First-principles data

| crystal | symmetry | system | functional | remark | electron affinity [eV] | expt. |
|---|---|---|---|---|---|---|
| orthorhombic NaBF₄(100) surface | - | thickness t = 10.2 Å | DFT (r2SCAN) | - | 0.99 | - |
| orthorhombic Mg₂ZnSSe₂(100) surface | Cmc2₁ | thickness t = 18.5 Å | DFT (r2SCAN) | - | 3.10 | - |
| tetragonal ScAsTe(100) surface | P4/nmm | thickness t = 3.9 Å | HSE12s+SOC | doubtful: this k-mesh is coarse for a metal | 4.84 | - |
| h-BN | - | nanosheet, 2-layer stack | rev-vdW-DF2 | - | 1.60 | BN (cubic, F-43m): electron affinity = -0.3 eV |
| orthorhombic BaCaZnAs₂(110) surface | Cmc2₁ | thickness t = 8.4 Å | DFT (PBEsol) | - | 1.91 | - |
| AsP | - | sheet | DFT-LDA | - | 4.32 | - |
| monoclinic SrTeO₄(010) surface | P2/c | thickness t = 18.1 Å | rev-vdW-DF2 | - | 3.57 | - |
| monoclinic BaPdO₃(100) surface | C2/m | thickness t = 19.5 Å | DFT (PBEsol) | - | 2.46 | - |
| NaLi4NBr2 | R-3m | (11-20) surface, 5.7 Å film | HSE12s | - | 1.59 | - |
| triclinic MgTiO₃(100) surface | P1̄ | thickness t = 10.0 Å | HISS | - | 1.21 | - |
| CsVCl6 | F-43m | (110) surface, 7.1 Å film | BEEF-vdW | - | 6.36 | - |
| cubic PtSbAs(001) surface | P2₁3 | thickness t = 6.2 Å | hybrid DFT (HSE06) | - | 4.51 | - |
| Sc2GeTe4 | P-1 | (001) surface, 12.8 Å film | r2SCAN+SOC | - | 4.64 | - |
| trigonal CdZn₃S₂Te₂(112̄0) surface | P3m1 | thickness t = 10.3 Å | DFT-LDA | - | 4.27 | - |
| hexagonal BiTeCl | P6₃mc | nanosheet, 2-layer stack | r2SCAN+D3(BJ) | doubtful | 3.99 | - |
| Rb2TeO2F4 | - | (110) film, about 10 Å thick ({10-10} on the underlying hexagonal axes), with Cs for the outermost Rb | DFT (PBEsol) | - | 2.23 | - |